Simulation summary

## tantalum carbide (P63mc, hexagonal), in the TaN lattice
DFT (PBEsol) results
calculated bandgap energy: 0.00 eV

## HfTa3Si4 (Pmm2, orthorhombic)
DFT (PBEsol) results
calculated bandgap energy: 0.00 eV